First-principles data

Ag3 Au1 Bi4 Sr4 [P-43m] by r2SCAN -> volume 31 Å³ per atom
ordered InP0.75As0.25 [I2_12_12_1] by TASK -> computed maximum gap around the Fermi energy 1.412 eV, computed E_LUMO − E_HOMO 1.412 eV
In1 La1 Ni2 [Pmma], Mg_In center, 1 in 8 by MACE-MPA-0 (machine-learned potential) -> substitution energy 0.5 eV
Zr2SnMo3Se12 [P312] by rev-vdW-DF2 -> density of states N(E) averaged over approximately EF ± 0.4 eV 0.629 states/eV per atom, spin polarization near EF 3.83 %, highest spin moment of any atom 0.395 Bohr magnetons
Cu1 O7 Rb4 Si2 [P-1], V_O^0 center (site 4 of 4), 28-atom cell by DSH -> computed maximum gap around the Fermi energy 4.299 eV, computed E_LUMO − E_HOMO 4.299 eV, net magnetic moment of the simulation cell (spin only) 2 Bohr magnetons, highest spin moment of any atom 0.866 Bohr magnetons
Gd1 O4 V1, (100) surface slab, about 7 Å thick, with Se for the outermost O by HISS -> VBM depth below vacuum 6.3 eV
Nb2Mo2S5Se3 [P1], Sb substituting for Se (site 1 of 3), 1 in 6 by r²SCAN+D3(BJ) -> substitution energy 1.9 eV
Cd1 Ga2 Se2 Te2 [C2] by HSE06 -> lattice constant a 8.394 Å, lattice constant b 11.29 Å, unit-cell parameter c 5.987 Å
(100)-oriented Ge2 La1 Ni1 Ru1 surface [I-4m2], 10.2 Å film by SOGGA -> vacuum work function 3.7 eV
As4 Be1 Cd1 Sn2 [I-42m], Mg_Be center, 1 in 5 by PBEsol+D3(BJ) (remark: doubtful: it includes the strain energy of another functional's geometry) -> substitution energy -0.1 eV
As4 Ga6 N1 Sb1 [Cm], V_Ga^0 center (site 3 of 6), 36-atom cell, from the pure elements by PET-OMat-S (machine-learned potential) -> ΔEf 1.4 eV
Fe1 Sn2 [Fmmm], Pb_Fe center, 1 in 12 by PBEsol (remark: doubtful) -> density of states N(E) averaged over approximately EF ± 0.4 eV 0.611 states/eV per atom, spin polarization near EF -0.90 %, net magnetic moment of the simulation cell (spin only) 0.594 Bohr magnetons, highest spin moment of any atom 1.930 Bohr magnetons
monoclinic ZnWO4, Zr_W center, 1 in 8 by DSH -> computed maximum gap around the Fermi energy 2.818 eV, computed E_LUMO − E_HOMO 2.005 eV, net magnetic moment of the simulation cell (spin only) 2 Bohr magnetons, highest spin moment of any atom 0.798 Bohr magnetons
As2 Ge3 Sb1 [C2/m] by r²SCAN+D3(BJ) -> formation energy from the elements 0.0 eV atom⁻¹
(010)-oriented Ca2 Mg1 N4 W1 surface [Pmn2_1], 12.8 Å film by r2SCAN -> electron affinity 1.1 eV
Au2 Cu1 Ta1 [P4/mmm] by MS1 -> density of states N(E) averaged over approximately EF ± 0.2 eV 0.522 states/eV per atom, mean carrier speed at the Fermi energy 6.597 10⁵ m/s
N1 Ti1 Zr3 [C2/m] by r2SCAN -> volume 18 Å³ per atom
Al2 B4 N5 P1 [R3] by PBEsol+D3 -> computed bandgap 1.6 eV
Ga1 Ge2 Ir1 [Cmcm] by MACE-MPA-0 (machine-learned potential) -> volume 17 Å³ per atom
(001)-oriented Ge1 Zr1 surface [Pnma], 5.4 Å film by r2SCAN -> surface energy γ 1.4 J m-2
Cd3HgSe4 [Pmn21], (010) surface, 14.9 Å film by r2SCAN -> surface energy γ 0.3 J m-2
(110)-oriented Cd1 Fr1 I3 surface [C2/m], 17.4 Å film by HSE06 -> surface energy γ 0.1 J m-2
InNiBi [F-43m], (110) surface, 6.7 Å film by LDA -> vacuum work function 4.4 eV
Bi1 In1 Sb2 Se6 [Cm], atomically thin sheet, 1 layer by SCAN+rVV10 (remark: doubtful) -> electron affinity 4.7 eV